Computed values

- amorphous In-Ga-Zn oxide (In:Ga:Zn = 4:2:3), O atom (bonded to 2 In, 1 Ga and 1 Zn; 3.75 Å from the defect) at interstitial H (charge +1; as a hydroxyl; nearest metals Zn at 2.3 Å, Zn at 2.4 Å, Zn at 2.4 Å, In at 2.5 Å and Ga at 3.0 Å): LAK on r2SCAN geometries (remark: such values missed their lab check; a learned potential made the glass; the sign means little, as η is near 1) ¹⁷O quadrupolar coupling constant C_Q 2.56 MHz
- amorphous InGaZnO4 cooled from the melt at 3 K/ps, O atom (bonded to 2 In, 1 Ga and 1 Zn; 3.70 Å from the defect) at an O vacancy holding one H (charge -1; as H on metal; the missing O was bonded to 1 In, 1 Ga and 2 Zn; nearest metals Ga at 1.7 Å, Zn at 1.9 Å, In at 2.4 Å, Zn at 2.5 Å and Ga at 3.5 Å): DFT (r2SCAN) (remark: such values missed their lab check; a learned potential made the glass; it may ionize in a larger cell; metals trap two of the electrons, and in HSE06 such forms are almost never as stable as charge +1) ¹⁷O quadrupolar coupling constant C_Q -2.57 MHz, quadrupole asymmetry parameter η 0.84